DFT results

crystal	symmetry	method	result
tetragonal LaYH4	P4/nmm	r2SCAN	bulk modulus B 73 GPa
tetragonal CuMg2NiO4	I4/mcm	r2SCAN+U	mass per unit volume 5.25 g/cm³
orthorhombic GeP2	Pbam	r2SCAN	magnetization M 0.0 Bohr magnetons per atom
rhombohedral CaV2S3	R-3c	HSE06	computed band gap Eg 3.3 eV
orthorhombic Ga5Ge2	Aea2	r2SCAN	magnetization M 0.0 Bohr magnetons per atom
hexagonal NiHfTe4	P6_3/mmc	r2SCAN+rVV10	atomic volume 27 A^3/atom
rhombohedral InCr2Mo5O12	R3	r2SCAN+U	maximum local moment m_max 2.46 μB; magnetization 0.15 T; energy of the lowest non-ferromagnetic order relative to the ferromagnetic state -158.5 meV per magnetic atom
Lu2Ta3ReRu9Sn5	I-4m2	r2SCAN	mass per unit volume 13.07 g/cm³; formation energy ΔEcp relative to the most competing phases 14 meV/atom; E_coh per atom 6.12 eV per atom; total density of states (TDOS) at EF 0.03 per eV per atom
(10-12)-oriented Cr2GeC MAX phase surface	-	r2SCAN	electron work function 4.3 eV
monoclinic MgGa2GeO6	C2/c	r2SCAN	atomic volume 11 A^3/atom
Rh2WO7	P21	r2SCAN+rVV10	atomic volume 11 A^3/atom
orthorhombic Mn3O4	Pbcm	r2SCAN+U	G 66 GPa; Young's modulus 174 GPa